When Cu substituting for Pd (Cu_Pd) in TaPd₂ in Immm, no. 71 (1 in every 18 substituted) is calculated with PBEsol, the density of states N(E) averaged over approximately EF ± 0.4 eV is 0.567 states/eV per atom.
We ran MACE-MPA-0 (machine-learned potential) on Pb substituting for Ag (next to 12 Ag) in Ag3Cu2 in R-3m (1 in 21) and found that its ΔE_sub is 0.50 eV.
When Pb substituting for Zr (Pb_Zr) in Sc₂ZrN₃ in P3̄m1, no. 164 (1 in every 4 substituted) is calculated with PBEsol, the density of states N(E) averaged over approximately EF ± 0.4 eV is 0.211 states/eV per atom.
When PtPdS₄ in C2/m, no. 12 is calculated with rVV10, the density of states N(E) averaged over approximately EF ± 0.4 eV is 0.258 states/eV per atom, the Voigt–Reuss–Hill shear modulus is 33.85 GPa, the VRH Young's modulus is 84.05 GPa and the Voigt-Reuss-Hill Poisson ratio ν_VRH is 0.241.
We ran GAM on a neutral S vacancy (next to 2 Sn and 1 Ti) in HfTi2SnS8 in P2/m (24-atom cell, from the pure elements) (remark: doubtful: it includes the strain energy of another functional's geometry) and found that its formation enthalpy is 0.61 eV.
We ran LDA on a (010)-oriented surface of MoCS in Cmc2₁, no. 36 (10.1 Å thick layer) and found that its vacuum work function is 4.87 eV.
We ran PBEsol on a (112̄0)-oriented surface of Zr₄CSb₂As in P3̄m1, no. 164 (3.6 Å thick layer) (remark: doubtful) and found that its density of states N(E) averaged over approximately EF ± 0.2 eV is 0.443 states/eV per atom.
We ran r2SCAN on neutral interstitial Zn (Znᵢ) in BaCuZn₂ in R3̄m, no. 166 (simulation box of 32 atoms) and found that its density of states N(E) averaged over approximately EF ± 0.4 eV is 0.534 states/eV per atom.
When Co₅Pt₃Pd₂ in P4/mmm, no. 123 is calculated with HSE06, the density of states N(E) averaged over approximately EF ± 0.4 eV is 0.446 states/eV per atom, the spin polarization around the Fermi energy is -50.69 % and the maximum local spin moment is 2.423 Bohr magnetons.
We ran PBEsol on a neutral vacant Ca site (Va_Ca) in CaAuZn₃ in C2/c, no. 15 (30-atom supercell, elemental reference states) and found that its formation enthalpy is 2.58 eV.
We ran r2SCAN on ZrV₂Ga₄ in I4/mmm, no. 139 and found that its mean atomic volume is 15.2 Å^3/atom.
We ran r2SCAN on a (100)-oriented surface of SrCa₂Cu₉ in C2/m, no. 12 (4.2 Å thick layer) and found that its surface energy σ is 0.99 J m⁻².
When a (100)-oriented surface of CaGa₂SiN₄ in I4̄2m, no. 121 (12.3 Å thick layer) is calculated with HSE06, the calculated energy band gap is 1.49 eV.
When Sc2HfPd3Ge3 in Amm2 is calculated with PET-OMat-S (machine-learned potential) (remark: without LO-TO splitting), the ω_max(Γ) is 237 cm⁻¹.
We ran LDA on a neutral vacant Sn site (Va_Sn) (next to 3 Se) in Sn₃Ge₅Se₅Te₃ in Pm, no. 6 (32-atom supercell, elemental reference states) (remark: doubtful: it includes the strain energy of another functional's geometry) and found that its formation enthalpy is 2.10 eV.
When a thin film exposing the (100) face of Ag₈Cu (thickness ≈ 9 Å, indexed as {731} in the underlying cubic cell) is calculated with PBEsol, the a-axis lattice constant is 4.925 Å, the unit-cell parameter b is 6.313 Å, the mean NN distance is 2.725 Å and the distance between the outermost atomic planes is 8.529 Å.
We ran r2SCAN on neutral interstitial Si (Siᵢ) in SnGe₃Si₁₂ in Cm, no. 8 (simulation box of 48 atoms) and found that its largest displacement magnitude among host-lattice atoms is 2.033 Å.
When a (100)-oriented surface of ZrNi₂Al₅ in I4/mmm, no. 139 (4.0 Å thick layer) is calculated with PBEsol, the vacuum work function is 4.37 eV.
We ran PBEsol on a thin film exposing the (110) face of AgBSe₂ (around 8 Å in thickness, indices relative to the ordered structure's axes, outermost Se exchanged for S) and found that its ionization potential is 5.49 eV.
When VMn₂Zn in P4/mmm, no. 123 is calculated with LDA (remark: doubtful: it includes the strain energy of another functional's geometry), the ΔEf is -0.05 eV per atom.
We ran PET-OMAD-S (machine-learned potential) on SrZn2Al2 in I4/mmm and found that its mean atomic volume is 19.9 Å^3/atom.
When a (010)-oriented surface of ZrTi₃Nb₃ in P2₁/m, no. 11 (11.8 Å thick layer) is calculated with r2SCAN, the mean NN distance is 2.684 Å, the slab thickness between the outermost nuclei is 9.681 Å and the closest atom–atom distance is 2.522 Å.
When a thin film exposing the (110) face of Ba₃Pd₂Ge₄ (around 8 Å in thickness, indices relative to the ordered structure's axes, outermost Pd exchanged for Pt) is calculated with BEEF-vdW, the density of states N(E) averaged over approximately EF ± 0.2 eV is 0.649 states/eV per atom.
We ran SOGGA on Fe substituting for Mg (Fe_Mg) in MgSc₃S in Pm3̄m, no. 221 (1 in every 8 substituted) (remark: doubtful) and found that its density of states N(E) averaged over approximately EF ± 0.4 eV is 0.880 states/eV per atom.
When a (101̄1)-oriented surface of Sc₆TaO₁₂ in R3̄, no. 148 (11.8 Å thick layer) is calculated with r2SCAN+rVV10, the vacuum work function is 6.86 eV.
We ran SevenNet-l3i5 (machine-learned potential) on Li substituting for Zn (Li_Zn) in Sr₃Cu₂Zn₂Sb₄ in P3̄m1, no. 164 (1 in every 6 substituted) and found that its ΔE_sub is -0.77 eV.
We ran r2SCAN on Cl substituting for Br (site 2 of 2) in Tl2InBiBr6 in R3 (1 in 18) and found that its a-axis lattice constant is 8.101 Å, its c lattice constant is 20.55 Å, its average bond length at the dopant site (4 nearest neighbors) is 3.086 Å and its volume change per atom is -0.810 %.
We ran BLYP on a (101)-oriented surface of V₈Ru in I4/mmm, no. 139 (5.6 Å thick layer) and found that its calculated energy band gap is 0.00 eV.
We ran r2SCAN on Cd₄HgSeTe₄ in Cm, no. 8 and found that its mh* (harmonic average over directions) is 0.129 m_e.
When a thin film exposing the (100) face of BaZn₂Sb₂ (around 13 Å in thickness, indices relative to the ordered structure's axes) is calculated with r2SCAN, the density of states N(E) averaged over approximately EF ± 0.2 eV is 0.336 states/eV per atom.
We ran PBEsol on Ta₃NbRu₄ in P4/mmm, no. 123 and found that its density of states N(E) averaged over approximately EF ± 0.4 eV is 0.854 states/eV per atom, its Voigt–Reuss–Hill shear modulus is 84.69 GPa, its VRH Young's modulus is 229.1 GPa, its stiffness matrix element C11 is 418.3 GPa, its stiffness matrix element C12 is 160.1 GPa and its stiffness matrix element C13 is 206.1 GPa.
When VCu₃Ru₅ in Imm2, no. 44 is calculated with r2SCAN, the density of states N(E) averaged over approximately EF ± 0.4 eV is 0.803 states/eV per atom.